SOGGA predicts that tetragonal Al3 Ir2 Mn1 (P4/mmm, no. 123) has a formation energy of -0.70 eV/atom.
WC gives orthorhombic Au4 La1 Pd6 Sr1 (Immm, no. 71) a formation energy of -0.54 eV/atom.
LDA predicts that chalcopyrite MgGeAs2 has a formation energy of -0.24 eV/atom.
LDA gives rhombohedral Cs1 I6 Tl2 Y1 (R3, no. 146) (remark: doubtful: it includes the strain energy of another functional's geometry) a formation energy of -1.35 eV/atom.
PET-OMat-S (machine-learned potential) predicts that hexagonal Al3 Ga2 Pt1 Sc3 (P-62m, no. 189) has a formation energy of -0.83 eV/atom.
PET-MAD-S 1.6 (machine-learned potential) gives monoclinic Au3 F2 H4 Li3 (Cm, no. 8) a formation energy of -0.92 eV/atom.
HSE06 gives orthorhombic Ba1 Mg1 Zn2 (Amm2, no. 38) a formation energy of -0.09 eV/atom.
PBEsol gives monoclinic P1 Ru1 Se1 (P21/c, no. 14) a formation energy of -0.54 eV/atom.
BLYP predicts that rhombohedral Ba1 In1 Pt1 Zn1 (R3m, no. 160) has a formation energy of -0.69 eV/atom.
RPA@r2SCAN gives AgAlSn (F-43m) a formation energy of 0.09 eV/atom.
rMS-RPBEl gives rhombohedral Co1 F6 Tl1 (R-3, no. 148) (remark: doubtful: it includes the strain energy of another functional's geometry) a formation energy of -1.56 eV/atom.
MACE-MPA-0 (machine-learned potential) gives trigonal Bi1 La1 O6 Zr1 (P312, no. 149) a formation energy of -2.56 eV/atom.
PET-MAD-S 1.6 (machine-learned potential) gives rhombohedral As1 Ga7 P6 (R3m, no. 160) a formation energy of -0.51 eV/atom.
mBEEF gives B3Al4P3As4 (R3m) (remark: doubtful: it includes the strain energy of another functional's geometry) a formation energy of -0.26 eV/atom.
HSE06 gives monoclinic Cu1 Mn1 P4 (P2/m, no. 10) a formation energy of 0.07 eV/atom.
PBEsol predicts that orthorhombic Ag1 Li1 Nb2 Pd2 (Amm2, no. 38) has a formation energy of 0.01 eV/atom.
PBEsol gives YNiBi (P63/mmc) a formation energy of -0.56 eV/atom.
r2SCAN gives trigonal Se1 Te3 Ti1 V1 (P3m1, no. 156) (remark: doubtful: it includes the strain energy of another functional's geometry) a formation energy of -0.64 eV/atom.
r2SCAN predicts that LuInB2O6 (R-3) has a formation energy of -2.81 eV/atom.
SCAN predicts that monoclinic Hf2 La2 O7 (C2/m, no. 12) (remark: doubtful: it includes the strain energy of another functional's geometry) has a formation energy of -3.80 eV/atom.
SG4 gives H2AlBr5 (P1) (remark: doubtful: it includes the strain energy of another functional's geometry) a formation energy of -0.71 eV/atom.
PBEsol predicts that monoclinic Al1 In1 S1 Si1 (Cc, no. 9) has a formation energy of -0.25 eV/atom.
PBEsol predicts that hexagonal Al1 Pd2 Sr1 (P63/mmc, no. 194) has a formation energy of -0.73 eV/atom.
PET-OMAD-S (machine-learned potential) gives tetragonal Ba1 Ga3 Sn1 (I4mm, no. 107) a formation energy of -0.43 eV/atom.
vdW-DF3-opt2 predicts that rhombohedral Cd1 In4 Sb4 Se1 (R3m, no. 160) (remark: doubtful: it includes the strain energy of another functional's geometry) has a formation energy of -0.16 eV/atom.
HSE06 gives Cd7Sn3 (C2/m) a formation energy of 0.07 eV/atom.
mBEEF gives cubic Ba1 Pd1 Sr3 (Pm-3m, no. 221) a formation energy of -0.30 eV/atom.
LDA predicts that rhombohedral Cd1 Hg1 S1 Se1 (R3m, no. 160) has a formation energy of -0.42 eV/atom.
PET-OMAD-S (machine-learned potential) predicts that tetragonal Mo2 Nb1 W5 (I4/mmm, no. 139) has a formation energy of -0.02 eV/atom.
BEEF-vdW gives monoclinic S2 Sb1 (C2/m, no. 12) a formation energy of -0.27 eV/atom.
HSE06 predicts that cubic Ge1 Ru4 Zr3 (Im-3m, no. 229) has a formation energy of -0.84 eV/atom.
LDA gives InGa3As2N2 (Pm) (remark: doubtful: it includes the strain energy of another functional's geometry) a formation energy of -0.23 eV/atom.